{"compound": "Cu3NbTe2Se2", "space_group": "Cmm2", "method": "r2SCAN+rVV10", "m*_DOS (electrons) [m_0]": 1.4, "conduction-band effective DOS at room temperature [cm^-3]": 4.2e+19, "energy difference between the first and second conduction bands [eV]": 0.45, "effective mass (holes) [m_0]": 0.51, "m*_DOS,h [m_0]": 0.52, "effective density of states at the valence band edge at room temperature [cm^-3]": 9.4e+18}